First-principles data

free-standing (001) slab of polar orthorhombic (Pca21) HfO2 with 6 cation layers, polar axis along c, 1×2 supercell (52 Å²) with 2 OH⁻ adsorbed on the positive surface and 2 H⁺ on the negative surface, 2 Sm substituting for Hf and 1 oxygen vacancy, dopants in the outermost cation layer of the negative polar surface by one-shot HSE06 on r²SCAN+rVV10 orbitals and geometries (remark: not checked against measurements) => solution energy (taking up bixbyite Sm2O3 and giving off monoclinic HfO2) -0.494 eV per Sm